DFT results

LDA run on SnAgCuY2 (Pm) (remark: doubtful: it includes the strain energy of another functional's geometry) finished: alloy formation enthalpy from the Cmmm parent compounds Y2Cu2Sn and Y2Ag2Sn = 8.733 meV atom⁻¹